Simulation summary

1. Hg₈Cd₂Se₃STe₆ in Pm: PBEsol formation energy referenced to the R3m phases of CdHg₄Se₂Te₃ and CdHg₄S₂Te₃ 0.356 meV/atom